linear response in PBEsol gives AgBiMg (space group F-43m) an EPC constant λ of 0.27.
DFT (r2SCAN) predicts that AgI2Na (space group Pmn21) has a static ε_r of 5.1.
r2SCAN+rVV10 predicts that K3AgSe2 (space group R-3c) has a static ε_r of 6.0.
DFT (r2SCAN) predicts that CsMoNbO6 (space group Ima2) has a highest piezoelectric coupling k² for thickness-longitudinal vibration of 18.6 %, a maximum longitudinal piezoelectric strain coefficient of 48.0 pC/N, a largest e_33 over all crystal orientations of 3.01 C/m2, a maximum e31,f of 4.73 C/m2, a maximum longitudinal piezoelectric voltage coefficient of 78.3 mV m/N and a (e31,f²/ε)_max of 45.4 GPa.